[r2SCAN+rVV10] adsorbate-free Si(001)-(2×1) strained biaxially by −1.5% in the surface plane, reaction SiH2Cl2(g) → SiHCl2* + H* (dissociative adsorption) at the two atoms of one dimer (bare Si and bare Si), in-plane supercell area 2.29 nm²: zero-point correction to the activation barrier (from the adsorbed state) = -0.02 eV, zero-point correction to the transition-state energy (relative to the separated reactants) = -0.01 eV, zero-point correction to the adsorption energy before reaction = 0.01 eV, zero-point correction to the reaction energy (from the separated reactants to the product) = 0.02 eV